At the MS-PBEl level, PtIrCa4(001) surface (space group C2/c) (slab thickness = 5.2 Å) shows a D(E) averaged from about 0.2 eV below to about 0.2 eV above E_F of 0.520 states/eV per atom.
At the HSE06 level, Mo2ZrSiC4(11-20) surface (space group P3m1) (slab thickness = 3.4 Å) shows a D(E) averaged from about 0.2 eV below to about 0.2 eV above E_F of 0.436 states/eV per atom.
According to r2SCAN+SOC, Cu5Pd(100) surface (space group Cmmm) (slab thickness = 5.5 Å) has a D(E) averaged from about 0.2 eV below to about 0.2 eV above E_F of 0.298 states/eV per atom.
According to HISS, Pt5Ti (space group Cmmm) has a D(E) averaged from about 0.2 eV below to about 0.2 eV above E_F of 0.567 states/eV per atom.
At the r2SCAN level, Au2LaCa2 (space group P4/mbm) (remark: doubtful) shows a D(E) averaged from about 0.2 eV below to about 0.2 eV above E_F of 0.639 states/eV per atom.
According to PBEsol, Zn2AuNi3(101) surface (space group P4/mmm) (slab thickness = 8.0 Å) has a D(E) averaged from about 0.2 eV below to about 0.2 eV above E_F of 0.683 states/eV per atom.
At the HSE06 level, Ru4Y5Ca(101) surface (space group P4/mmm) (slab thickness = 10.0 Å) shows a D(E) averaged from about 0.2 eV below to about 0.2 eV above E_F of 0.533 states/eV per atom.
At the HSE12s level, PtSrBaGe(11-20) surface (space group R3m) (slab thickness = 8.8 Å) shows a D(E) averaged from about 0.2 eV below to about 0.2 eV above E_F of 0.745 states/eV per atom.
At the PBEsol level, Cu5Ni2Co(11-20) surface (space group R3m) (slab thickness = 3.7 Å) (remark: doubtful) shows a D(E) averaged from about 0.2 eV below to about 0.2 eV above E_F of 0.784 states/eV per atom.
At the LDA level, ZnAg4Ca5(101) surface (space group P4/mmm) (slab thickness = 10.7 Å) shows a D(E) averaged from about 0.2 eV below to about 0.2 eV above E_F of 0.689 states/eV per atom.
According to PBEsol, Ir5Cr(10-10) surface (space group P-62m) (slab thickness = 12.2 Å) has a D(E) averaged from about 0.2 eV below to about 0.2 eV above E_F of 1.250 states/eV per atom.
According to r2SCAN, In3Al2P5 (space group C2/m) has a D(E) averaged from about 0.2 eV below to about 0.2 eV above E_F of 0.415 states/eV per atom.